DFT results

HSEsol predicts that SnPtO4 (space group Cmmm) (under biaxial strain of +1.5% in the (100) plane, other dimensions fixed) has a theoretical bandgap of 1.41 eV.
DFT (r2SCAN) predicts that MgPtGa (space group I4mm) has a formation energy per atom of -0.66 eV/atom.
MACE-MPA-0 (machine-learned potential) predicts that LaZn2GeC (space group Cmcm) has a formation energy per atom of -0.11 eV/atom.
DFT (r2SCAN) gives Nb5Mn4Ni (space group P4/mmm) a reflectance (589 nm) of 60.40 %, an optical constant n at 589 nm of 4.899, a k at 589 nm of 3.832, an optical constant n at 193 nm of 0.797 and a k at 193 nm of 2.851.
SevenNet-0 (machine-learned potential) predicts that Sr2CuH6 (space group P-3m1) has a G_Hill of 20.81 GPa, a polycrystalline Young's modulus (Hill) of 54.86 GPa, a second-order elastic constant C11 of 101.8 GPa, a second-order elastic constant C12 of 44.60 GPa, a second-order elastic constant C13 of 26.70 GPa and a second-order elastic constant C33 of 67.82 GPa.
PET-OMat-S (machine-learned potential) predicts that Ti4CoHg3 (space group P4/mmm) (remark: doubtful: it relaxed to a cell whose proportions differ from the given one's by over 8%) has a second-order elastic constant C44 of 12.23 GPa, a ν (Hill average) of 0.412, a longitudinal sound velocity vl (polycrystalline) of 3.671 km s⁻¹, an aggregate shear-wave velocity VS of 1.417 km s⁻¹ and an elastic Debye temperature θD of 184.5 K.
DD-r2SCANH predicts that Ag2TlNbO4 (space group I-42m) has a theoretical bandgap of 3.90 eV.
WC gives Au6In2Ag (space group C2/m) a N(E) within ~0.2 eV of EF of 0.241 states/eV per atom.
DFT-PBEsol predicts that K3Rb3H4Cl2 (space group C2) has a G_Hill of 8.96 GPa, a polycrystalline Young's modulus (Hill) of 22.18 GPa, a ν (Hill average) of 0.237, a longitudinal sound velocity vl (polycrystalline) of 3.395 km s⁻¹ and an aggregate shear-wave velocity VS of 1.993 km s⁻¹.
DFT-PBEsol gives Sc4SiGeO10 (space group I-4m2) (+1.5% [110]/[001] shear strain) an E(ε) − E(0) of 0.749 meV atom⁻¹ and a stress in shear of 1.254 GPa.
r2SCAN+rVV10 gives an atomically thin sheet of GeSbGaTe4 (remark: doubtful) an electron affinity of 4.65 eV.
MVS gives Zr4RuCo (space group I422) a N(E) within ~0.2 eV of EF of 0.852 states/eV per atom.